Relaxed structures from a DFT study of interstitial Ge at the 90° Shockley partial in Si (Fd-3m)

They can include metastable forms and reference structures, such as a clean host or a free molecule. Learned potentials proposed many of the starting structures, and made any amorphous part.

The defect in the dipole's cell (GeSi576), relaxed in r2SCAN:
577
Lattice="18.8602 -18.9094 0.0129 21.0645 18.9094 -0.0214 0 0 15.3992" pbc="T T T"
Si 19.647 -16.151 0.022
Si 21.833 -15.344 0.021
Si 15.05 -13.032 0.01
Si 21.742 -12.987 0.012
Si 17.276 -12.223 0.014
Si 23.926 -12.153 0.009
Si 10.543 -9.891 0.015
Si 17.254 -9.856 0.01
Si 23.906 -9.81 0.002
Si 19.481 -9.062 0.008
Si 19.516 -6.702 0.007
Si 8.264 -5.888 0.009
Si 15.067 -5.91 0.003
Si 21.745 -5.906 0.002
Si 34.874 -3.689 0.016
Si 15.167 -3.542 0.002
Si 21.85 -3.549 0.004
Si 3.696 -2.755 0.022
Si 17.439 -2.766 0.002
Si 24.082 -2.749 -0.003
Si 17.727 -0.415 0.009
Si 24.314 -0.396 0.009
Si 1.122 0.4 0.043
Si 19.963 0.393 -0.004
Si 33.975 2.634 -0.008
Si 20.243 2.742 0.005
Si 26.931 2.737 0.007
Si 7.34 2.793 0.001
Si 13.737 2.892 0.013
Si 29.24 3.449 0.04
Si 22.488 3.546 0.007
Si 36.192 3.51 -0.005
Si 15.945 3.601 0.002
Si 29.325 5.838 0.028
Si 16.011 5.936 0.001
Si 22.606 5.903 0.003
Si 31.587 6.608 0.002
Si 18.223 6.702 -0.002
Si 24.848 6.685 0.008
Si 18.253 9.046 -0.001
Si 24.888 9.05 0.003
Si 13.85 9.834 0.012
Si 20.459 9.845 -0.004
Si 27.123 9.833 0.01
Si 13.834 12.171 0.028
Si 20.434 12.199 -0.005
Si 27.106 12.207 -0.001
Si 16.049 12.898 0.004
Si 22.641 12.994 -0.004
Si 22.555 15.351 -0.003
Si 18.149 16.123 -0.001
Si 3.377 -0.395 0.09
Si 7.636 0.43 0.072
Si 13.341 0.61 0.262
Si 11.131 0.617 1.257
Si 31.486 -0.316 1.41
Si 11.723 -3.433 1.804
Si 10.572 2.87 1.758
Si 16.319 -16.155 1.939
Si 18.522 -15.349 1.943
Si 18.42 -12.993 1.937
Si 25.028 -12.949 1.919
Si 13.895 -12.276 1.939
Si 20.628 -12.2 1.934
Si 13.889 -9.88 1.928
Si 20.597 -9.844 1.929
Si 27.195 -9.8 1.897
Si 9.429 -9.053 1.94
Si 16.13 -9.076 1.938
Si 29.414 -9.07 1.911
Si 22.806 -9.041 1.929
Si 16.165 -6.699 1.939
Si 22.837 -6.692 1.925
Si 29.413 -6.743 1.912
Si 9.438 -6.646 1.928
Si 18.412 -5.917 1.934
Si 25.054 -5.908 1.913
Si 11.689 -5.835 1.867
Si 18.514 -3.553 1.938
Si 25.146 -3.558 1.914
Si 20.763 -2.758 1.929
Si 27.374 -2.804 1.927
Si 14.058 -2.71 1.906
Si 33.694 -0.578 1.943
Si 27.557 -0.452 1.898
Si 20.987 -0.403 1.94
Si 23.229 0.405 1.921
Si 37.761 0.403 1.93
Si 16.956 2.747 1.931
Si 4.081 2.765 1.936
Si 23.575 2.75 1.936
Si 32.751 3.344 1.933
Si 19.179 3.541 1.931
Si 6.231 3.616 1.905
Si 12.705 3.73 1.917
Si 32.717 5.773 1.923
Si 19.291 5.895 1.925
Si 25.961 5.891 1.937
Si 12.73 6.039 1.922
Si 14.946 6.736 1.923
Si 21.512 6.697 1.926
Si 8.345 6.783 1.856
Si 28.258 9.039 1.937
Si 14.956 9.063 1.927
Si 21.555 9.056 1.924
Si 17.163 9.824 1.929
Si 23.778 9.851 1.925
Si 17.144 12.159 1.935
Si 23.762 12.214 1.924
Si 19.327 12.981 1.923
Si 25.985 13.013 1.925
Si 19.246 15.332 1.925
Si 21.426 16.143 1.922
Si 21.123 18.503 1.933
Si 31.591 -5.924 1.964
Si 31.584 -3.559 2.012
Si 4.846 -3.531 1.95
Si 33.81 -2.918 1.953
Si 7.069 -2.705 1.958
Si 14.521 -0.379 2.006
Si 4.499 0.42 2.009
Si 16.737 0.393 1.958
Si 30.375 2.656 1.994
Si 25.858 3.522 1.951
Si 28.225 6.646 1.96
Si 6.807 -0.337 2.111
Si 29.67 0.396 2.527
Si 11.231 -0.345 3.462
Si 9.466 3.691 3.693
Si 26.092 -9.062 3.831
Si 12.777 -9.044 3.846
Si 26.096 -6.734 3.841
Si 12.794 -6.643 3.824
Si 28.312 -6.029 3.84
Si 21.851 -3.552 3.847
Si 24.08 -2.761 3.841
Si 10.665 -2.654 3.753
Si 24.276 -0.405 3.837
Si 26.504 0.356 3.819
Si 13.676 2.781 3.823
Si 15.892 3.546 3.85
Si 36.239 3.543 3.846
Si 15.988 5.897 3.845
Si 9.449 6.017 3.758
Si 18.204 6.676 3.85
Si 11.641 6.782 3.841
Si 18.244 9.024 3.849
Si 11.64 9.103 3.842
Si 24.904 9.073 3.848
Si 13.854 9.839 3.842
Si 20.447 9.835 3.848
Si 27.144 9.873 3.85
Si 20.427 12.19 3.848
Si 27.149 12.26 3.845
Si 22.631 12.989 3.847
Si 22.541 15.345 3.848
Si 19.647 -16.147 3.873
Si 21.833 -15.341 3.871
Si 15.077 -13.006 3.863
Si 21.734 -12.991 3.861
Si 17.298 -12.211 3.863
Si 23.926 -12.19 3.854
Si 10.548 -9.882 3.859
Si 17.267 -9.849 3.859
Si 23.892 -9.847 3.85
Si 19.491 -9.061 3.856
Si 19.524 -6.703 3.854
Si 15.055 -5.881 3.863
Si 21.748 -5.906 3.851
Si 8.329 -5.808 3.862
Si 28.333 -3.721 3.851
Si 34.865 -3.637 3.898
Si 15.126 -3.503 3.869
Si 8.32 -3.392 3.854
Si 3.673 -2.76 3.867
Si 17.417 -2.753 3.866
Si 3.352 -0.4 3.878
Si 17.692 -0.401 3.928
Si 36.749 -0.41 3.869
Si 1.122 0.406 3.866
Si 13.426 0.422 3.899
Si 19.948 0.394 3.89
Si 34.523 0.393 3.874
Si 20.246 2.743 3.858
Si 26.97 2.695 3.877
Si 34.023 2.719 3.856
Si 7.294 2.897 3.858
Si 22.489 3.55 3.856
Si 29.348 5.828 3.899
Si 22.611 5.911 3.85
Si 31.608 6.621 3.854
Si 24.854 6.702 3.852
Si 13.843 12.172 3.85
Si 16.044 12.936 3.86
Si 18.153 16.135 3.855
Si 30.457 -2.829 3.99
Si 29.317 3.424 3.962
Si 7.711 0.608 4.125
Si 29.834 -0.617 4.641
Si 9.912 0.61 5.125
Si 27.639 -0.613 5.61
Si 10.442 2.857 5.625
Si 11.713 -3.443 5.738
Si 12.653 3.589 5.75
Si 8.354 6.754 5.709
Si 16.316 -16.156 5.807
Si 18.519 -15.355 5.803
Si 18.417 -12.998 5.795
Si 25.021 -12.94 5.794
Si 13.946 -12.211 5.788
Si 20.625 -12.208 5.79
Si 20.589 -9.853 5.785
Si 13.918 -9.837 5.772
Si 27.195 -9.822 5.752
Si 9.43 -9.055 5.786
Si 16.153 -9.053 5.783
Si 22.796 -9.06 5.777
Si 29.401 -9.06 5.78
Si 9.438 -6.653 5.784
Si 16.183 -6.687 5.778
Si 22.816 -6.715 5.778
Si 29.404 -6.739 5.784
Si 31.613 -6.005 5.795
Si 18.428 -5.911 5.78
Si 25.026 -5.945 5.77
Si 11.684 -5.841 5.763
Si 31.595 -3.685 5.832
Si 18.533 -3.553 5.778
Si 25.081 -3.611 5.776
Si 4.832 -3.543 5.782
Si 27.288 -2.906 5.766
Si 20.783 -2.756 5.777
Si 33.73 -2.81 5.778
Si 7.041 -2.707 5.772
Si 14.018 -2.703 5.818
Si 21.043 -0.405 5.79
Si 33.496 -0.442 5.754
Si 4.33 0.411 5.832
Si 23.276 0.405 5.778
Si 37.788 0.405 5.798
Si 16.937 2.741 5.78
Si 4.077 2.774 5.787
Si 23.58 2.754 5.776
Si 19.168 3.532 5.777
Si 25.854 3.531 5.776
Si 32.872 3.514 5.8
Si 6.234 3.633 5.801
Si 12.698 5.935 5.754
Si 19.287 5.887 5.773
Si 25.959 5.899 5.773
Si 32.789 5.883 5.779
Si 14.912 6.695 5.762
Si 21.508 6.692 5.772
Si 28.215 6.676 5.789
Si 14.938 9.035 5.761
Si 21.554 9.051 5.771
Si 28.253 9.059 5.774
Si 17.15 9.806 5.77
Si 23.775 9.845 5.771
Si 17.139 12.146 5.773
Si 23.758 12.207 5.769
Si 19.323 12.98 5.773
Si 25.976 13.005 5.766
Si 19.249 15.335 5.779
Si 21.433 16.145 5.779
Si 21.168 18.512 5.791
Si 6.537 -0.372 5.885
Si 14.251 -0.34 5.949
Si 16.568 0.4 5.851
Si 30.644 2.695 5.861
Si 31.315 0.399 6.059
Si 9.818 -0.374 7.308
Si 10.415 -2.684 7.596
Si 26.706 0.349 7.594
Si 9.461 3.68 7.585
Si 9.438 6.003 7.637
Si 19.644 -16.151 7.734
Si 21.831 -15.346 7.727
Si 15.068 -13.011 7.722
Si 21.738 -12.99 7.717
Si 17.29 -12.212 7.722
Si 23.922 -12.158 7.712
Si 10.549 -9.871 7.716
Si 17.262 -9.846 7.715
Si 23.9 -9.817 7.706
Si 12.786 -9.062 7.7
Si 19.488 -9.057 7.712
Si 26.107 -9.033 7.68
Si 12.817 -6.676 7.676
Si 19.521 -6.696 7.711
Si 26.132 -6.694 7.692
Si 8.266 -5.886 7.708
Si 15.072 -5.904 7.706
Si 21.749 -5.903 7.707
Si 28.347 -5.931 7.709
Si 28.401 -3.589 7.71
Si 34.835 -3.636 7.683
Si 8.195 -3.512 7.699
Si 15.17 -3.537 7.704
Si 21.852 -3.544 7.709
Si 3.699 -2.754 7.725
Si 17.443 -2.763 7.705
Si 24.085 -2.749 7.702
Si 17.73 -0.412 7.713
Si 24.406 -0.401 7.653
Si 36.729 -0.418 7.708
Si 34.501 0.336 7.704
Si 19.968 0.392 7.7
Si 20.242 2.742 7.701
Si 27 2.708 7.663
Si 34.013 2.681 7.73
Si 7.338 2.793 7.702
Si 13.734 2.892 7.712
Si 22.486 3.546 7.697
Si 29.312 3.459 7.701
Si 36.222 3.532 7.719
Si 15.942 3.601 7.699
Si 29.348 5.849 7.692
Si 16.009 5.935 7.691
Si 22.604 5.904 7.697
Si 31.605 6.637 7.7
Si 11.641 6.747 7.676
Si 18.221 6.698 7.696
Si 24.844 6.69 7.695
Si 18.255 9.039 7.693
Si 11.641 9.072 7.681
Si 24.887 9.055 7.696
Si 13.858 9.803 7.689
Si 20.458 9.846 7.696
Si 27.119 9.847 7.696
Si 13.849 12.127 7.696
Si 20.436 12.2 7.697
Si 27.104 12.217 7.693
Si 16.035 12.934 7.681
Si 22.642 12.996 7.697
Si 22.56 15.353 7.701
Si 18.13 16.129 7.693
Si 30.622 -2.873 7.787
Si 3.379 -0.395 7.801
Si 1.124 0.401 7.771
Si 7.636 0.429 7.774
Si 13.339 0.609 7.963
Si 31.162 -0.608 8.157
Si 11.13 0.616 8.957
Si 11.724 -3.431 9.506
Si 33.259 -0.626 9.467
Si 10.571 2.867 9.458
Si 18.416 -12.999 9.646
Si 25.024 -12.955 9.622
Si 13.887 -12.275 9.644
Si 20.624 -12.201 9.64
Si 13.89 -9.88 9.633
Si 20.597 -9.845 9.634
Si 27.185 -9.814 9.602
Si 16.129 -9.075 9.641
Si 29.398 -9.085 9.621
Si 9.43 -9.046 9.641
Si 22.806 -9.039 9.632
Si 29.4 -6.764 9.627
Si 16.167 -6.697 9.642
Si 22.842 -6.688 9.63
Si 9.439 -6.642 9.63
Si 31.615 -6.078 9.649
Si 18.414 -5.914 9.637
Si 25.058 -5.898 9.619
Si 11.69 -5.831 9.57
Si 18.519 -3.55 9.641
Si 25.156 -3.547 9.623
Si 33.76 -2.913 9.618
Si 20.77 -2.755 9.633
Si 27.375 -2.77 9.635
Si 14.058 -2.708 9.608
Si 21.031 -0.402 9.624
Si 27.611 -0.419 9.599
Si 23.297 0.398 9.583
Si 23.589 2.748 9.61
Si 4.081 2.761 9.64
Si 16.955 2.753 9.63
Si 32.711 3.359 9.632
Si 19.181 3.541 9.629
Si 25.869 3.518 9.593
Si 6.229 3.612 9.607
Si 12.704 3.728 9.617
Si 32.712 5.778 9.623
Si 19.29 5.895 9.624
Si 25.965 5.89 9.607
Si 12.73 6.035 9.621
Si 14.949 6.724 9.618
Si 21.513 6.696 9.623
Si 28.218 6.676 9.611
Si 8.34 6.773 9.559
Si 14.962 9.046 9.614
Si 21.555 9.054 9.623
Si 28.253 9.059 9.614
Si 17.163 9.823 9.613
Si 23.779 9.848 9.622
Si 17.141 12.159 9.604
Si 23.763 12.211 9.624
Si 19.323 12.984 9.619
Si 25.986 13.01 9.625
Si 19.237 15.335 9.617
Si 21.418 16.142 9.619
Si 21.088 18.499 9.645
Si 16.31 -16.169 9.663
Si 18.512 -15.356 9.658
Si 31.619 -3.779 9.686
Si 4.847 -3.534 9.653
Si 7.07 -2.707 9.659
Si 14.522 -0.377 9.707
Si 4.503 0.417 9.716
Si 16.737 0.398 9.658
Si 29.812 0.355 9.712
Si 37.707 0.383 9.662
Si 30.353 2.665 9.664
Si 6.81 -0.339 9.813
Si 11.232 -0.345 11.163
Si 9.466 3.685 11.394
Si 12.771 -9.048 11.547
Si 26.104 -9.035 11.533
Si 26.129 -6.696 11.543
Si 12.792 -6.645 11.525
Si 28.341 -5.943 11.546
Si 34.881 -3.671 11.528
Si 28.424 -3.605 11.547
Si 10.664 -2.654 11.454
Si 24.09 -2.744 11.543
Si 31.015 -0.509 11.468
Si 24.313 -0.39 11.531
Si 36.566 -0.42 11.55
Si 34.183 0.239 11.492
Si 26.541 0.407 11.507
Si 26.935 2.748 11.548
Si 13.678 2.781 11.523
Si 22.501 3.544 11.541
Si 22.616 5.906 11.544
Si 9.448 6.009 11.459
Si 31.588 6.617 11.548
Si 18.204 6.681 11.547
Si 24.861 6.693 11.539
Si 11.64 6.771 11.543
Si 18.241 9.029 11.543
Si 11.64 9.09 11.543
Si 24.906 9.066 11.542
Si 13.868 9.784 11.546
Si 20.447 9.834 11.547
Si 27.146 9.864 11.548
Si 13.868 12.095 11.547
Si 20.423 12.189 11.545
Si 27.15 12.253 11.546
Si 16.049 12.908 11.533
Si 22.628 12.984 11.546
Si 22.534 15.34 11.544
Si 18.144 16.146 11.539
Si 19.65 -16.149 11.577
Si 21.835 -15.339 11.574
Si 15.037 -13.062 11.565
Si 21.739 -12.986 11.563
Si 17.265 -12.241 11.567
Si 23.931 -12.18 11.556
Si 10.544 -9.886 11.563
Si 17.253 -9.871 11.561
Si 23.904 -9.831 11.552
Si 19.481 -9.071 11.558
Si 19.522 -6.709 11.556
Si 15.052 -5.882 11.564
Si 21.749 -5.903 11.553
Si 8.327 -5.81 11.564
Si 15.126 -3.503 11.569
Si 21.86 -3.547 11.551
Si 8.319 -3.394 11.556
Si 3.668 -2.766 11.567
Si 17.417 -2.751 11.565
Si 30.612 -2.826 11.568
Si 3.346 -0.406 11.577
Si 17.706 -0.399 11.621
Si 1.114 0.401 11.562
Si 13.426 0.422 11.599
Si 19.971 0.393 11.574
Si 33.915 2.619 11.552
Si 20.255 2.744 11.552
Si 7.295 2.893 11.558
Si 29.231 3.528 11.563
Si 36.157 3.472 11.553
Si 15.894 3.551 11.552
Si 15.988 5.903 11.55
Si 29.314 5.89 11.551
Si 7.715 0.605 11.827
Si 9.914 0.609 12.827
Ge 29.754 0.392 13.257
Si 10.445 2.855 13.326
Si 27.193 -9.826 13.449
Si 31.652 -3.772 13.445
Si 11.712 -3.444 13.438
Si 27.538 -0.433 13.439
Si 37.736 0.381 13.437
Si 8.354 6.751 13.407
Si 16.298 -16.177 13.491
Si 18.504 -15.364 13.497
Si 18.412 -13.005 13.491
Si 25.022 -12.942 13.493
Si 13.882 -12.281 13.483
Si 20.622 -12.205 13.488
Si 13.887 -9.885 13.469
Si 20.594 -9.848 13.484
Si 9.426 -9.061 13.489
Si 16.127 -9.083 13.481
Si 29.396 -9.066 13.474
Si 22.805 -9.042 13.475
Si 9.436 -6.657 13.486
Si 16.17 -6.708 13.476
Si 22.838 -6.69 13.476
Si 29.4 -6.745 13.471
Si 31.62 -6.072 13.473
Si 18.417 -5.922 13.477
Si 25.053 -5.895 13.465
Si 11.682 -5.843 13.463
Si 4.83 -3.551 13.482
Si 18.527 -3.56 13.476
Si 25.145 -3.547 13.47
Si 33.815 -2.973 13.472
Si 20.778 -2.758 13.475
Si 27.367 -2.78 13.456
Si 7.038 -2.71 13.471
Si 14.017 -2.703 13.517
Si 33.387 -0.684 13.524
Si 21.045 -0.406 13.486
Si 4.332 0.409 13.525
Si 16.575 0.401 13.544
Si 23.278 0.406 13.471
Si 16.943 2.744 13.48
Si 30.343 2.709 13.483
Si 4.082 2.773 13.485
Si 23.571 2.756 13.478
Si 32.708 3.351 13.479
Si 19.176 3.534 13.474
Si 25.836 3.544 13.476
Si 6.236 3.633 13.5
Si 12.656 3.586 13.451
Si 32.707 5.772 13.475
Si 12.701 5.932 13.455
Si 19.289 5.891 13.472
Si 25.952 5.906 13.477
Si 14.913 6.695 13.477
Si 21.515 6.688 13.471
Si 28.211 6.668 13.493
Si 14.939 9.035 13.486
Si 21.555 9.047 13.47
Si 28.25 9.051 13.482
Si 17.151 9.805 13.47
Si 23.779 9.836 13.47
Si 17.137 12.144 13.466
Si 23.757 12.2 13.468
Si 19.32 12.978 13.47
Si 25.977 12.995 13.468
Si 19.239 15.332 13.464
Si 21.423 16.142 13.472
Si 21.135 18.506 13.47
Si 6.538 -0.375 13.583
Si 14.256 -0.34 13.646
Si 31.281 -0.675 14.62
Si 9.818 -0.375 15.009
Si 10.414 -2.685 15.295
Si 34.524 0.305 15.34
Si 9.463 3.682 15.284
Si 9.44 6.006 15.335
Si 12.777 -9.075 15.395
Si 26.113 -9.023 15.373
Si 12.813 -6.685 15.372
Si 26.142 -6.679 15.384
Si 28.358 -5.913 15.392
Si 28.424 -3.563 15.383
Si 8.193 -3.513 15.399
Si 30.656 -2.863 15.358
Si 36.757 -0.423 15.389
Si 26.558 0.399 15.375
Si 11.644 6.749 15.373
Si 11.644 9.074 15.375
